DFT results

Formula; Space group; Method; K0 [GPa]
HgMnTe3O12; P2/c; r²SCAN+U; 63